We ran optB86b-vdW on Rb2RuNOF5 [I4mm] and found that its net magnetic moment μ is 0.00 μ_B/atom.
We ran r²SCAN on Pt6AsS11 [P2/m] and found that its K_0 is 33 GPa.
When orthorhombic La2TiO5 is calculated with HSE06+D3, the formation energy from the elements is -3.57 eV atom⁻¹.
We ran QSGW with the vertex on NaGa3(N3)N3 [Pmn21] and found that its quasiparticle band gap from QSGW including vertex corrections is 4.41 eV and its E_g^dir (QSGW + vertex) is 4.41 eV.
We ran r²SCAN+rVV10 on K5(O2)Br3 [Pcca] and found that its net magnetic moment μ is 0.00 μ_B/atom.
We ran r²SCAN+rVV10 on Sc6OsTe2 [P-62m] and found that its maximum Drude plasma frequency is 2.01 eV and its ω_p,max/ω_p,mid is 1.3.
We ran r²SCAN+D4 on Si3C2S2 [P42/nmc] and found that its K_0 is 63 GPa.
We ran r²SCAN on Na2Mg2Al(PO4)3 [Ibca] and found that its volume per atom is 9.8 Å^3/atom.
We ran GGA-PBEsol on CaNbPd6 [Fm-3m] and found that its ρ is 10.33 g/cc, its decomposition energy (negative if stable) is 23 meV/atom and its DOS(E_F) is 0.17 per eV per atom.
When Sr2CrVO7F [P21] (temperature: 300) is calculated with Boltzmann equation in PET-MAD, on a structure that the potential relaxed and DFT didn't, the relative coherence contribution to the lattice thermal conductivity at room temperature (BTE, machine-learned potential) is 52.83 %, the four-phonon scattering fraction for heat-carrying phonons at room temperature (BTE, MLIP) is 26.0 %, the phonon MFP at 50% of cumulative κ_L at room temperature from the Boltzmann transport equation with an MLIP is 3.2 nm, the lattice thermal conductivity along the a axis at room temperature from the Boltzmann transport equation with a machine learning interatomic potential is 0.92 W/mK, the phononic thermal conductivity κ_ph parallel to the crystallographic b axis at room temperature from the BTE with a machine learning potential (MLP) is 0.88 W/mK and the κ_ph ∥ c (300 K, BTE, ML potential) is 0.89 W/mK.
We ran ensemble Monte Carlo (on r²SCAN's valleys corrected by HSE06, with an input set by hand) on MgZnO2 [P3m1] (bands: hse06, direction: fastest, kelvin: 300, field: 300, length: 50, alpha: 0.33) (remark: with an input chosen by hand) and found that its maximum of the electron velocity–field curve is 2.54 10⁷ cm/s, its field required for 90% of maximum electron velocity is 350 kV/cm, its electron v_d (300 kV/cm) is 2.09 10⁷ cm/s, its electron ⟨E⟩ at 300 kV/cm is 0.165 eV, its average electron transit velocity for the first 50 nm traveled in a 300 kV/cm field is 1.97 10⁷ cm/s and its longitudinal electron mobility (∥ E, Monte Carlo) is 370 cm²/Vs.
We ran r²SCAN on Lu7SbSe7 [F-43m] and found that its volume per atom is 24.4 Å^3/atom.
When Ti9Si7 [I-42m] is calculated with GGA-PBEsol, the G is 77 GPa and the Young's modulus is 197 GPa.
When NaLi2Ti4O8 [P-4m2] (wavelength: 555, thickness: 200) is calculated with r²SCAN, for the best-conducting or the mean polarisation, the lowest plasmon energy (best-conducting or mean polarization) is 2.06 eV.
We ran r²SCAN on rock-salt MgS [Fm-3m] and found that its formation energy from the elements is -1.68 eV atom⁻¹. As measured, it has a formation enthalpy of -348 kJ/mol (niningerite, 298.15 K).
When Cu3InO6 [Cmmm] is calculated with r²SCAN+U, the computed electronic band gap is 0.68 eV.
When the (100) surface of MnCu3 [I4/mmm] is calculated with r²SCAN, the surface energy per unit area is 1.66 J/m^2.
We ran r²SCAN+rVV10 on Ra2AuAs [Fm-3m] and found that its computed direct band gap is 1.08 eV.
When CdTiSnSe4Br2 [P3m1] is calculated with r²SCAN+rVV10, the G is 17 GPa and the Young's modulus is 43 GPa.
We ran r²SCAN on Ni4Zn3Al [Im-3m] and found that its volume per atom is 11.6 Å^3/atom.
When MgAl2SiP4 [Pmn21] is calculated with HSE, the formation energy from the elements is -0.61 eV atom⁻¹.
When AgCdAuGeTe4 [I-4] is calculated with r²SCAN, the volume per atom is 31.9 Å^3/atom.
We ran r²SCAN with the coupling to phonons on LiAl3B8 [P6/mmm] (spin-orbit: if heavy) and found that its γ (r2SCAN, with SOC correction if any) is 4.57 mJ/(mol K²).
We ran Boltzmann equation in PET-MAD, on a structure that the potential relaxed and DFT didn't on RbCuO [I41/acd] (temperature: 300) and found that its orientationally averaged κ_ph at room temperature from the BTE with MLIP force constants is 0.60 W/mK, its BTE-calculated κ_latt in the direction of easiest heat flow at room temperature (ML interatomic potential) is 0.83 W/mK, its κ_L along the lowest-κ direction at room temperature (MLIP, BTE) is 0.49 W/mK, its κ_L anisotropy (max/min) at room temperature from the phonon BTE with an ML potential is 1.70, its isotropic average of κ_l at room temperature in the absence of isotopic disorder (MLFF-based Boltzmann transport calculation) is 0.60 W/mK and its mean relative phonon linewidth at room temperature (BTE, machine-learning potential) is 7.16 %.
We ran r²SCAN on Hf2TiNbN4 [R-3m] and found that its ρ is 10.54 g/cc, its decomposition energy (negative if stable) is 74 meV/atom, its atomization energy per atom is 7.08 eV atom⁻¹ and its DOS(E_F) is 0.37 per eV per atom.
We ran DD-RSH-CAM on VO2F [P63/m] and found that its computed electronic band gap is 6.96 eV.
We ran HSEsol, of the electrons alone, at long wavelengths on Rb4LiSn8TeBr3Cl16 [P1] and found that its n is 1.977 and its birefringence Δn is 0.358.
We ran r²SCAN on the (010) surface of NaBaBr3 [Pnma] and found that its surface energy per unit area is 0.28 J/m^2.
When a (11-28)-oriented SmNiP surface [P63/mmc] (non-spin-polarized) is calculated with r²SCAN, the surface energy per unit area is 1.45 J/m^2.
We ran r²SCAN on AlRhO3 [P63/mmc] and found that its r2SCAN high-frequency relative permittivity is 5.81.
When In2Se3 [Pna21] is calculated with r²SCAN+rVV10, the net magnetic moment μ is 0.00 μ_B/atom.
When LiBa2SrGaP2H2S [Pmm2] is calculated with SCAN, the computed direct band gap is 1.23 eV.